Calculated properties

BiFe₃GaY (P-6m2, no. 187) by WC (remark: not the ground state) → magnetic moment per atom 0.86 μ_B/atom
CrF₅Sc (Immm, no. 71) by DFT-PBEsol → magnetic moment per atom 0.57 μ_B/atom